At the DFT (r2SCAN) level, LiMoAsO6 [R3] shows a total magnetic moment per atom of 0.00 μB/atom.

At the scattering in proportion to the density of states in r2SCAN with spin-orbit coupling level, KAuTe [Pmma] (temperature: 600, doping: 20) shows a thermopower at 600 K for electron doping of 10²⁰ cm⁻³ in the DOS scattering model of -107 μV K⁻¹ and a thermoelectric power for 10²⁰ holes/cm³ at 600 K in the DOS scattering model of 199 μV K⁻¹.

According to r2SCAN, from the Fermi surface, Y5RuGa [C2] has a mean free-carrier plasma frequency ω_pl of 1.11 eV.

At the r2SCAN+rVV10, quasi-harmonic to first order level, potassium telluride [Fm3̄m, cubic] shows an average linear CTE at 300 K (r2SCAN) of 24.7 ×10⁻⁶ K⁻¹, an average Grüneisen parameter at 300 K (r2SCAN) of 1.21 and an isochoric temperature derivative of pressure at 300 K from r2SCAN of 1.10 MPa/K.

At the hybrid DFT (HSE06) level, Sr₂H₂IBr [P4mm, tetragonal] shows a calculated minimum direct band gap of 4.53 eV.

According to DFT (LDA), Ca₂MgGaN₃ [Cm, monoclinic] has a calculated bandgap energy of 1.20 eV.

According to DFT (LDA), MgBeI₄ [I4̄, tetragonal] has a total magnetic moment per atom of 0.00 μB/atom.

According to r2SCAN+rVV10, CaLaN₂H [Pmn2₁, orthorhombic] has a volume per atom of 14.2 A^3/atom.